Simulation summary

InGa4Sn2 (C2/c, #15), 119Sn Mössbauer resonance; r²SCAN; tin isomer shift referenced to SnO2 or CaSnO3 2.25 mm/s; electric quadrupole splitting at the tin nucleus -1.28 mm/s; main component V_zz of the EFG tensor at Sn 14.0 ×10²¹ V/m²; Sn-site field-gradient asymmetry parameter 0.81
TaPd9Sn2 (P4/mmm, #123), 119Sn Mössbauer resonance; r²SCAN; tin isomer shift referenced to SnO2 or CaSnO3 1.66 mm/s; electric quadrupole splitting at the tin nucleus -0.05 mm/s; main component V_zz of the EFG tensor at Sn 0.59 ×10²¹ V/m²; Sn-site field-gradient asymmetry parameter 0.00